Computed values

When tetrakis(dimethylamido)hafnium adsorbed on a full inhibitor layer of pinacolborane (bound by HBpin → BC6H12O2* + ½ H2; 2.7 per nm²) on bare W(110) (1.48 nm² cell) is calculated with rev-vdW-DF2//r2SCAN+rVV10 (remark: not checked against measurements), the molecular E$_{ads}$, negative for exothermic adsorption is -0.66 eV.
When the reaction Hf(NEtMe)4 → C12H31HfN4* + H* (by C-H scission; Hf(NEtMe)4 = tetrakis(ethylmethylamido)hafnium) on Co(0001) (clean surface) (slab cell with a surface area of 1.47 nm²) is calculated with optB88-vdW//r2SCAN+rVV10 (remark: r2SCAN+rVV10 missed its lab check on barriers), the E$_a$ from the adsorbed state is 0.67 eV and the transition-state level, with the zero of energy at the separated reactants is -1.61 eV.
We ran transition-state theory on r2SCAN+rVV10 on bis(ethylcyclopentadienyl)ruthenium adsorbed on a full inhibitor layer of FC6H4NH2 (bound by FC6H4NH2 → C6H5NF* + ½ H2; 2.5 per nm²), less one molecule per cell, on Ru(0001) (clean surface) (A = 1.57 nm², P = 10 Pa) (remark: not checked against measurements; with estimated vibrations) and found that its lg θ$_{eq}$ for molecular adsorption at 250 °C, with no reactions considered is -4.7.
We ran r2SCAN+rVV10 on the reaction Mo(CO)6 → Mo(CO)5* + CO* at a full inhibitor layer of trimethoxy(propyl)silane (bound by Si(nPr)(OMe)3 → SiC5H13O2* + CH3O*; 1.7 per nm²) on clean TiN(100) surface (slab cell with a surface area of 1.78 nm²) (remark: not checked against measurements) and found that its E(adsorbed products) − E(separated reactants) is -0.65 eV.
We ran rev-vdW-DF2//r2SCAN+rVV10 on the reaction Mo(CO)6 → Mo(CO)5* + CO at a full inhibitor layer of octylphosphonic acid (bound by OctPO3H2 + NH2* → PC8H18O3* + NH3; 4.3 per nm²) on a-Si$_3$N$_4$ with 4.3 NH$_2$/nm² and 4.3 NH/nm² (slab cell with a surface area of 1.16 nm²) (remark: not checked against measurements; from a constrained structure, not a true saddle; its edge-sharing tetrahedra may be unusually reactive; one patch of a glass that a learned potential made; other bonds change too; the slab has a lower form) and found that its transition-state level, with the zero of energy at the separated reactants is 8.56 eV, its E$_a$ from the adsorbed state is 8.95 eV and its ΔE$_{TS}$, inhibited minus uninhibited surface, each at its best site is 7.89 eV.
When an inhibitor layer of FC6H4NH2 (bound by FC6H4NH2 + OH* → C6H5NF* + H2O) on amorphous HfO$_2$ with 6.7 OH/nm² (slab cell with a surface area of 1.19 nm²) is calculated with ωB97M-V//r2SCAN+rVV10 (remark: r2SCAN+rVV10 missed its lab check on layers' densities and losses; one patch of a glass that a learned potential made), the number of molecules per unit area at saturation (until sites run out or further molecules gain over 0.5 eV less than the first) is 4.2 molecules per nm².
When tetrakis(dimethylamido)hafnium adsorbed on a full inhibitor layer of butanethiol (bound by BuSH + NH2* → C4H9S* + NH3; 3.4 per nm²) on (2×1)-reconstructed Si(100) with each dimer capped by one NH$_2$ and one H (NH$_2$ groups all on the same side of the row) (slab cell with a surface area of 1.18 nm²) is calculated with transition-state theory on optB88-vdW//r2SCAN+rVV10 (remark: not checked against measurements; with estimated vibrations), the base-10 logarithm of the rate constant for desorption of the intact molecule in s⁻¹ at 150 °C is 9.4, the base-10 logarithm of the rate constant for desorption of the intact molecule in s⁻¹ at 250 °C is 11.3 and the base-10 logarithm of the rate constant for desorption of the intact molecule in s⁻¹ at 350 °C is 12.5.
We ran r2SCAN+rVV10 on the reaction O-H* + MoO2Cl2 → O-MoO2Cl* + HCl at a full inhibitor layer of (dimethylamino)trimethylsilane (bound by SiMe3(NMe2) + H* → SiC3H9* + C2H7N; 2.3 per nm²), less one molecule per cell, on rutile SnO$_2$(110) terminated by 4.7 terminal and 4.7 bridging OH groups per nm² (slab cell with a surface area of 1.29 nm²) (remark: not checked against measurements; sensitive to the slab's thickness) and found that its transition-state level, with the zero of energy at the separated reactants is -0.32 eV, its E$_a$ from the adsorbed state is 0.67 eV, its ΔE$_{TS}$, inhibited minus uninhibited surface, each at its best site is 0.00 eV, its E(adsorbed products) − E(separated reactants) is -0.63 eV and its ΔE$_{rxn}$ (separated reactants → separated products) is -0.24 eV.
We ran transition-state theory on optB88-vdW//r2SCAN+rVV10 on the reaction C2H3O2* → C2H3O* + O* at a full inhibitor layer of acetic acid (bound by AcOH → C2H3O2* + ½ H2; 6.7 per nm²) on bare Cu(111) (1.48 nm² cell) (remark: r2SCAN+rVV10 missed its lab check on layers' densities and losses; faster ways of decomposing weren't searched; the product can fall back, so it assumes a further step that takes 1 s; the products may lie far above their lowest places; with estimated vibrations) and found that its log₁₀ of the net reaction rate per surface site (s⁻¹) at 150 °C, side reactions ignored is -26.7, its log₁₀ of the net reaction rate per surface site (s⁻¹) at 250 °C, side reactions ignored is -21.6, its log₁₀ of the net reaction rate per surface site (s⁻¹) at 350 °C, side reactions ignored is -18.2 and its log₁₀ of the net reaction rate per surface site (s⁻¹) at 450 °C, side reactions ignored is -15.7.
We ran HSE06-D3(BJ)//r2SCAN+rVV10 on the reaction O-[C3H9Si]* + Cu(dmap)2 → O-Cu(dmap)* + [C3H9Si]dmap (Cu(dmap)2 = bis(1-dimethylamino-2-propoxo)copper) at a full inhibitor layer of (dimethylamino)trimethylsilane (bound by SiMe3(NMe2) + H* → SiC3H9* + C2H7N; 2.8 per nm²) on amorphous SiO2 with 4.1 OH per nm² (1.45 nm² cell) (remark: not checked against measurements; one patch of a glass that a learned potential made; the slab has a lower form) and found that its E(adsorbed products) − E(separated reactants) is -0.02 eV and its ΔE$_{rxn}$ (separated reactants → separated products) is 0.02 eV.
When the reaction C3H9Si* + H2 → C3H10Si + H* at a full inhibitor layer of (diethylamino)trimethylsilane (bound by SiMe3(NEt2) → C4H10N* + SiC3H9*; 1.3 per nm²) on Mo(110) (clean surface) (slab cell with a surface area of 1.54 nm²) is calculated with r2SCAN+rVV10 (remark: the saddle may be that of another motion), the lower bound on the magnitude of the imaginary vibrational frequency at the transition state is 272 cm^-1 and the ZPE correction to the transition-state energy, relative to the separated reactants is 0.11 eV.